| Crystal | Space group | System | Method | Remark | Result |
|---|---|---|---|---|---|
| ordered Hf0.25Ti0.75O2 | C2/m | (100) biaxial strain, ε = -1% | GFN1-xTB (tight binding) | doubtful: the result may have an error that comes from the set-up or the analysis | m_e* 1.38 m₀ |
| CInZr2 MAX phase | - | (0001) biaxial strain, ε = +1.5% | DFT (r2SCAN) | - | strain perpendicular to the (0001) plane -0.779 % |